ωB97M-V/SMD//B3LYP-D4 gives the first transition state in the aqueous cleavage of the Ta-O bond of TaO(OH)2-OTaO(OH)2 (a cluster model of Ta2O5) by H2PO4⁻ (3 further explicit waters, etchant at 1 mol/L, a path on which the metal first binds the new group; at this point: Ta-O forms) a Wiberg bond index of the Ta–O bond to the leaving group of 1.02. ωB97M-V/SMD//B3LYP-D4 gives the 1st TS for Ta-O cleavage with HF2⁻(aq) as the etching species and the TaO(OH)2-OTaO(OH)2 cluster standing in for Ta2O5 (4 further explicit waters, etchant at 1 mol/L, a path on which the metal first binds the new group; at this point: Ta-F forms) a Wiberg bond index of the Ta–O bond to the leaving group of 0.74, an IAO charge on the central Ta atom of 1.94 e, an IAO charge q(O) of the leaving atom of -0.81 e and a WBI of the forming Ta–F bond of 0.03. ωB97M-V/SMD//B3LYP-D4 predicts that the 1st TS of Ta-O scission in Ta2O5 wet etching (etchant H3PO4, water solvent, cluster model TaO(OH)2-OTaO(OH)2) (2 further explicit waters, etchant at 1 mol/L, a path on which the metal first binds the new group; at this point: Ta-O forms) has a Wiberg bond index of the Ta–O bond to the leaving group of 0.93, an IAO charge on the central Ta atom of 2.02 e, an IAO charge q(O) of the leaving atom of -0.81 e and a WBI of the forming Ta–O bond of 0.05.